DFT results

| formula | space group | functional | average distance between Sc and its 4 nearest neighbours [Å] |
|---|---|---|---|
| Sc2AlBP4 | Pm | GGA-PBE | 2.621 |